Simulation summary

HfTiO4 in C2/m, (100) surface, 12.2 Å film by r²SCAN+D3(BJ)-ATM (remark: doubtful: it includes the strain energy of another functional's geometry) => surface energy 1.90 J/m²
(010) CoFe surface in P2₁/m, monoclinic, 10.0 Å thin film by MEAM (force field) => surface energy 2.21 J/m²